| Compound | System | Method | Remark | Result |
|---|---|---|---|---|
| amorphous TiO$_{2}$ with 4.1 OH/nm² | reaction Ru(tmm)(CO)3 → Ru(tmm)(CO)2* + CO (Ru(tmm)(CO)3 = tricarbonyl(trimethylenemethane)ruthenium) at a full inhibitor layer of pyridine (bound by pyridine + H* → C5H6N*; 1.4 per nm²), 1.46 nm² cell | HSE06-D3(BJ)//r²SCAN+rVV10 | not checked against measurements; one patch of a glass that a learned potential made; the reference layer relaxed to a lower form | ΔE$_{r}$ for forming the adsorbed products from the non-interacting reactants 0.24 eV |
| the reaction C2H2* → 2 CH* on Ir(111) precovered with 16.5 Si per nm² | 1.03 nm² cell | r²SCAN+rVV10//rev-vdW-DF2 | not checked against measurements; the surface itself rearranges; the layer rearranges into a lower form than its reference; the layer has a lower arrangement that the search missed; the layer is metastable | reaction energy relative to isolated adsorbed species, without coadsorbate interactions -1.35 eV |
| decomposition of chemisorbed or physisorbed C$_{2}$H$_{5}$ to surface-bound C$_{2}$H$_{4}$ and H on Ni/Si-terminated NiSi(111) | - | r²SCAN+rVV10//rev-vdW-DF2 | not checked against measurements | reaction energy relative to isolated adsorbed species, without coadsorbate interactions -0.29 eV |
| reaction Ru(Me-amd)* + O* → Ru(CH3NC(CH2)NCH3)* + OH* on Ru(10-11) | Me-amd: N,N'-dimethylacetamidinate | RPBE//rev-vdW-DF2 | this method puts whole depositions too far uphill | reaction energy relative to isolated adsorbed species, without coadsorbate interactions 0.26 eV |
| reaction Ta((CH3)3CN)(NH)* → Ta((CH3)3CNH)N* on N-terminated ε-TaN(10-11) | - | RPBE//rev-vdW-DF2 | this method puts whole depositions too far uphill | reaction energy relative to isolated adsorbed species, without coadsorbate interactions 0.20 eV |
| decomposition of chemisorbed or physisorbed Al(CH$_{3}$)ClF to surface-bound Al(CH$_{3}$)Cl and F on Al/Ir-terminated IrAl(110) | - | r²SCAN+rVV10//rev-vdW-DF2 | this method puts whole depositions too far uphill | reaction energy relative to isolated adsorbed species, without coadsorbate interactions 0.98 eV |
| pristine W(110) | reaction AlMe3 → AlMe2* + Me* (AlMe3 = trimethylaluminium), 1.13 nm² cell | rev-vdW-DF2//r²SCAN+rVV10 | not checked against measurements; other bonds change too | ΔE$_{rxn}$ (separated reactants → adsorbed products, surface annealed) -2.78 eV |
| amorphous HfO$_{2}$ with 6.7 OH/nm² | reaction OH* + MeSO3H → O3SMe* + H2O (MeSO3H = methanesulfonic acid), 1.19 nm² cell | ωB97M-V//r²SCAN+rVV10 | not checked against measurements; one patch of a glass that a learned potential made; other bonds change too | ΔE$_{rxn}$ (separated reactants → separated products) -0.20 eV; E$_{des}$ of the gaseous product 1.96 eV |
| pristine Mo(110) | reaction Mo(CO)6 → Mo(CO)5* + CO* at a full inhibitor layer of trimethoxy(phenyl)silane (bound by SiPh(OMe)3 → SiC9H13O3* + ½ H2; 1.3 per nm²), less one molecule per cell,, 1.54 nm² cell | optB88-vdW//r²SCAN+rVV10 | not checked against measurements | ΔE$_{r}$ for forming the adsorbed products from the non-interacting reactants -5.53 eV |
| dissociation of adsorbed HCN into adsorbed CH and N on Hf/N-terminated HfN(100) | - | rev-vdW-DF2 | not checked against measurements; the program warned about an electronic state | reaction energy relative to isolated adsorbed species, without coadsorbate interactions 1.92 eV |
| CH$_{3}$NCH$_{2}$* → CH$_{3}$NCH* + H* on the Al-terminated Al$_{3}$Ti(110) surface | - | RPBE//rev-vdW-DF2 | not checked against measurements | reaction energy relative to isolated adsorbed species, without coadsorbate interactions 0.29 eV |
| the reaction SiF2I2* → SiFI2* + F* on Si-terminated C54-TiSi2(111) | - | r²SCAN+rVV10//rev-vdW-DF2 | not checked against measurements | reaction energy relative to isolated adsorbed species, without coadsorbate interactions -0.44 eV |
| amorphous SiO2 with 4.1 OH per nm² | reaction O-H* + (O)2Hf(NEtMe)2* → (O)3Hf(NEtMe)* + HNEtMe (later ligand exchange; following O-H* + Hf(NEtMe)4 → O-Hf(NEtMe)3* + HNEtMe and then O-H* + O-Hf(NEtMe)3* → (O)2Hf(NEtMe)2* + HNEtMe; the grafted Hf is bonded to two O of the surface), 1.45 nm² cell | ωB97M-V//r²SCAN+rVV10 | not checked against measurements; one patch of a glass that a learned potential made | reaction energy to the separated products at the best site found 0.11 eV |
| surface reaction CH$_{3}$CH(CH$_{3}$)NCHCNC(CH$_{2}$)CH$_{2}$(ads) + O(ads) → CH$_{3}$CH(CH$_{2}$)NCHCNC(CH$_{2}$)CH$_{2}$(ads) + OH(ads) on Ni(111) | - | rev-vdW-DF2 | not checked against measurements | reaction energy relative to isolated adsorbed species, without coadsorbate interactions 0.37 eV |
| reaction ScBr* → Sc* + Br* on Al/Sc-terminated Al3Sc(111) precovered with 13.8 Al per nm² | 1.16 nm² cell | optB88-vdW//rev-vdW-DF2 | this method puts whole depositions too far uphill | reaction energy relative to isolated adsorbed species, without coadsorbate interactions 1.15 eV |
| dissociation of adsorbed CoO(CH$_{2}$CHCH$_{2}$) into adsorbed Co(CH$_{2}$CHCH$_{2}$) and O on Co(0001) | - | rev-vdW-DF2 | this method puts whole depositions too far uphill | reaction energy relative to isolated adsorbed species, without coadsorbate interactions 0.21 eV |
| clean (2×1)-reconstructed Si$_{0.5}$Ge$_{0.5}$(001) under −2.0% epitaxial strain, matched to Si | reaction PH3(g) → PH2* + H* (dissociative adsorption) at the two atoms of one dimer (bare Ge and bare Ge), 2.36 nm² cell | r²SCAN+rVV10 | not checked against measurements; one random arrangement of the alloy | reaction energy ΔE, separated reactants → product -1.56 eV |
| the reaction acac* → CH3C(O)CHC(CH2)O* + H* on Si-terminated MnP-type RhSi(011) (axes b < a < c) | acac: acetylacetonate | RPBE//rev-vdW-DF2 | not checked against measurements | reaction energy relative to isolated adsorbed species, without coadsorbate interactions -0.31 eV |
| dissociation of adsorbed CHCHCCHCHO into adsorbed CHCHCCHCO and H on Cu(111) | - | optB88-vdW//rev-vdW-DF2 | not checked against measurements | reaction energy relative to isolated adsorbed species, without coadsorbate interactions 0.55 eV |
| dissociation of adsorbed SiH$_{3}$SiHSiH$_{3}$ into adsorbed SiH$_{3}$SiH and SiH$_{3}$ on Si-terminated hexagonal MoSi$_{2}$(10-11) | - | rev-vdW-DF2 | not checked against measurements; the surface itself rearranges | reaction energy relative to isolated adsorbed species, without coadsorbate interactions -0.96 eV |
| organosilicate glass (SiCOH) with CH2 as a quarter of its bridges (modelled as Si32C16O48H32) | reaction Si-O + H2 → Si-H + H-O of one molecule with one Si-O bond, at one 1.63 Å bond picked for a low transition state, with the attacked Si bonded to 3 O and 1 C, and the leaving O to 2 Si at an angle of 138° to the bond | PBE0-D3(BJ) on r²SCAN+rVV10 geometries | the same calculation in r2SCAN+rVV10 missed its lab check on reaction energies; the glass is a bond-switching model | energy change on reaction, starting from the free gas and the gas-free glass (negative when favoured) 0.96 eV |
| H-Si(100) surface (2×1, 1 H on each dimer atom) | etch step (*Si)2(*SiH)SiF + HF(g) + H2O(g) → (*Si)2SiF2 + *SiH2 + H2O(g) (HF breaking the Si-Si dimer bond, with H2O as the proton's relay; doped with P; P in place of a subsurface Si, two bonds from the site), 1.18 nm² cell | r²SCAN+rVV10 | not checked against measurements; a state is metallic, and so sensitive to the k-mesh; for very heavy doping, and the dopant's effect is uncertain by about 0.1 eV | ΔE (separated reactants → separated products) -1.42 eV; ΔE$_{rxn}$ from isolated reactants to adsorbed products (before desorption) -1.63 eV; desorption energy E$_{des}$ of the volatile product 0.21 eV |
| the reaction CF2C(O)CHC(CF3)O* → CF3CCHC(CF2)O* + O* on Al-terminated θ-CuAl2(001) | - | RPBE//rev-vdW-DF2 | not checked against measurements | reaction energy relative to isolated adsorbed species, without coadsorbate interactions -1.42 eV |
| decomposition of chemisorbed or physisorbed Ti(NH$_{2}$) to surface-bound Ti(NH) and H on N/Ti-terminated TiN(100) | - | RPBE//rev-vdW-DF2 | this method puts whole depositions too far uphill | reaction energy relative to isolated adsorbed species, without coadsorbate interactions 0.52 eV |